Simulation summary

crystal  symmetry  functional  calculated E_gap [eV]
W2Y2O9  #2  WC  3.02